Task: estimate the r2SCAN result for Ti2BC [Pmma].
Answer: volume 10.6 Å3/atom

Q: What does r2SCAN give for Cs16Rb8La8H4OF42 [P1]?
A: The shear modulus is 8 GPa and the modulus of elasticity is 23 GPa.

Q: What does r2SCAN give for Ge1 Se2 Si1 Zr2 [P4̄m2, #115]?
A: The shear modulus is 72 GPa and the modulus of elasticity is 175 GPa.

Q: What does r2SCAN give for Ba2 Ge1 Os2 Sc4 Sn1 [P4/nmm, #129]?
A: The compression modulus is 54 GPa.

Q: What does r2SCAN give for the (2 1 1) facet of As2 Ni4 Zr1 [P4₂/mnm, #136]?
A: The workfunction is 4.51 eV.

Q: What does r2SCAN+rVV10 give for the (0 1 0) facet of Bi1 In1 Sn2 [Pmmn, #59]?
A: The workfunction is 4.10 eV.

Q: What does the study of a defect (r2SCAN+rVV10, against HSE06's band edges) give for a Na substitutional on Ca in Ca4 Sn3 Te7 [R3̄m, #166]?
A: The defect formation energy at mid-gap under the most favorable growth conditions is -0.91 eV.

Task: estimate the r2SCAN result for Ag2 Al2 Au1 Ga4 Li3 O12 [C2/m, #12].
Answer: calculated band gap 1.66 eV